crystal  method  shortest interatomic distance across the interface [Å]  interface dipole Δ [eV]
I41/amd HfSiO4(101) with a P63/mmc Pr(0001) overlayer  r2SCAN+rVV10  2.34  0.83
P4/nmm SnO(001) with a Pnnm Pd2B(101) overlayer  r2SCAN+rVV10  2.64  1.24
R3m BaTiO3(11-20) with a Fm-3m NbN(100) overlayer  r2SCAN+rVV10  2.00  -0.56
R-3 CaMgC2O6(21-34) with a P6/mmm TiB2(10-11) overlayer  r2SCAN+rVV10  1.53  1.12
P-3m1 La2O2Se(01-11) with an I4/mmm In(110) overlayer  r2SCAN+rVV10  2.32  0.91
P6422 TaSi2(10-10) on Pa-3 RuTe2(110)  r2SCAN+rVV10  2.40  -0.93
4H SiC(10-10) with a Fd-3m ScNi2(100) overlayer  r2SCAN+rVV10  2.03  -1.53
I41/amd GdVO4(100) with an Im-3m Fe(110) overlayer  r2SCAN+rVV10  1.91  0.24